tetragonal TlInTe2
functional: PET-OMat-S (machine-learned potential)
formation enthalpy: -0.39 eV atom⁻¹

ordered Sn0.25Si0.25Ge0.5 [No. 156]
functional: optB88-vdW
remark: doubtful: it includes the strain energy of another functional's geometry
formation enthalpy: 0.14 eV atom⁻¹

In2Ga3AlAs5P [No. 1]
functional: rSCAN
remark: doubtful: it includes the strain energy of another functional's geometry
formation enthalpy: -0.46 eV atom⁻¹

Zr3C2N [P6322]
functional: r2SCAN+SOC
remark: doubtful: it includes the strain energy of another functional's geometry
formation enthalpy: -1.19 eV atom⁻¹